First-principles data

## monoclinic CoWMo6 (C2/m)
HSE06 results
remark: not the ground state
formation energy: 0.06 eV per atom

## tetragonal Mg2YSi2 (P4/mmm), +0.8% biaxial strain in the (001) plane
HSEsol results
mean atomic volume: 20.0 Å^3/atom

## In5Al2As4Sb3 (R3m)
SevenNet-l3i5 (machine-learned potential) results
mean atomic volume: 30.7 Å^3/atom

## D022 TaPt3 (I4/mmm)
HSE06 results
DOS within ~0.2 eV of E_F: 0.267 states/eV per atom
⟨v_F⟩: 7.148 10⁵ m/s
VRH shear modulus G: 125.5 GPa
Hill Young's modulus E_H: 329.4 GPa
elastic tensor component C11: 401.9 GPa
elastic tensor component C12: 244.1 GPa

## rhombohedral ZnCrF6 (R-3), -2.4% uniaxial strain along [0001]
r²SCAN results
largest single-site spin moment (m_max): 1.730 Bohr magnetons
strain energy per atom: 1.500 meV/atom
longitudinal stress in uniaxial tension (+) or compression (−): -1.624 GPa

## orthorhombic CsSrI3 (Cmcm)
r²SCAN results
remark: without LO-TO splitting
highest Γ-point phonon frequency: 130 cm^-1

## monoclinic Sr2Ag3In (Cm), at 3 GPa
r2SCAN+SOC results
DOS within ~0.2 eV of E_F: 0.553 states/eV per atom

## tetragonal Ta5Fe (P4/mmm)
LDA results
net magnetic moment μ: 0.06 μB/atom

## HfZrRu2Sb2 (P-4m2), +1.2% uniaxial strain along [110]
rVV10 results
DOS within ~0.2 eV of E_F: 1.374 states/eV per atom
strain energy per atom: 1.216 meV/atom
longitudinal stress in uniaxial tension (+) or compression (−): 1.494 GPa

## rhombohedral NiCN2 (R-3m)
PBEsol results
largest single-site spin moment (m_max): 1.161 Bohr magnetons

## tetragonal MgHfN2 (I41/amd), +2.4% uniaxial strain along [100]
PBEsol results
strain energy per atom: 6.796 meV/atom
longitudinal stress in uniaxial tension (+) or compression (−): 8.088 GPa

## monoclinic SrAs2 (P21/m)
PBEsol results
DOS within ~0.2 eV of E_F: 0.160 states/eV per atom

## rhombohedral Cd2Zn5S4Se3 (R3m)
r²SCAN results
softest optical mode frequency at q = 0 (negative if unstable): 25.69 cm^-1
Tr(κ_L)/3 at 300 K: 5.374 W/(m·K)
300 K lattice thermal conductivity (LTC) transverse to the c axis: 6.082 W/(m·K)
c-axis lattice thermal conductivity at 300 K: 3.957 W/(m·K)
direction-averaged lattice contribution to the thermal conductivity at 300 K with every element isotopically pure: 5.541 W/(m·K)

## tetragonal TiWC (I41md)
r2SCAN-L results
mean atomic volume: 12.6 Å^3/atom

## trigonal ZrTi2Pt3Si3 (P3m1), -1% biaxial strain in the (0001) plane
r²SCAN results
a-axis length: 4.159 Å
unit cell dimension c: 10.42 Å
density: 9.107 g cm⁻³
mean nearest-neighbour (NN) spacing: 2.537 Å
distance from zirconium to the closest atom in its first coordination shell: 2.605 Å
maximum first-shell Zr–neighbour separation r_max: 2.676 Å

## rhombohedral Ga5Al2SbAs6 (R3m)
evGW0@r2SCAN results
calculated energy gap: 0.94 eV